Calculated properties

With r2SCAN+rVV10, we obtain for one Sr atom on a free-standing octahedral (1T) HfS2 monolayer missing one S atom from its upper face (at its adsorption site for approach from above, sheet supercell of 47 atoms) (remark: the spin state depends on the k-mesh) a HOMO energy relative to the vacuum level on the atom's side of -4.03 eV and a LUMO level, with the atom-side vacuum level as zero of -3.93 eV.